DFT results

Formula & Space group & Case & Theory & Remark & WF [eV] \\
\hline
(110)-oriented ScAgZnAl surface & F-43m & 6.8-Å-thick slab & PBEsol & - & 4.20 \\
Ru4Rh & P-3m1 & (10-11) surface, 9.3 Å film & r²SCAN & - & 4.68 \\
Ti4MnRh3 & P4/mmm & (110) surface, 10.5 Å film & r2SCAN+rVV10 & - & 4.49 \\
CrIr5 & P4/mmm & (110) surface, 5.7 Å film & PBEsol & doubtful & 5.33 \\
SrLaGe4 & I-4m2 & (100) surface, 6.7 Å film & HSE06 & - & 3.48 \\
(100)-oriented NiZrGeAs surface & P4/nmm & 3.7-Å-thick slab & HSE06 & - & 4.16 \\
(0001)-oriented Pt3In surface & P6_3/mmc & 9.2-Å-thick slab & HSE06 & - & 5.23 \\
(101)-oriented δ′-Ti2N surface & - & 3.7-Å-thick slab & HISS & doubtful: the k-mesh, or the interpolation on it, may be too coarse & 2.71 \\
PtNb2S6 & - & free-standing 2D crystal & HSE03 & doubtful & 5.81 \\
(110)-oriented PtPd5Ag4 surface & P4/mmm & 5.9-Å-thick slab & HSE12s & - & 4.79 \\
Pd7In & - & (100) slab, approximately 8 Å thick, with Cd on the outermost In sites & PBEsol & - & 5.06 \\
(10-10)-oriented Sc2CoAl3 surface & P6_3/mmc & 9.1-Å-thick slab & PBEsol & - & 3.57 \\
CaZn3Ga & I4mm & (100) surface, 4.2 Å film & HISS & - & 3.51 \\
(100)-oriented Ge2Te2S surface & Cmc2_1 & 7.7-Å-thick slab & LDA & - & 5.23 \\
LaYBiTe & R3m & (11-20) surface, 9.0 Å film & PBEsol & - & 3.37 \\
(100)-oriented Ca3Y surface & P4/nmm & 9.4-Å-thick slab & r2SCAN+SOC & - & 2.79 \\